First-principles data

C at the Σ9 (114)[1-10] symmetric tilt grain boundary in fcc Rh, most stable interstitial site, one solute atom per 1.23 nm² by DFT-r2SCAN (remark: this method missed its lab check) → solute trapping energy relative to an interstitial site in bulk Rh, negative if trapped -0.56 eV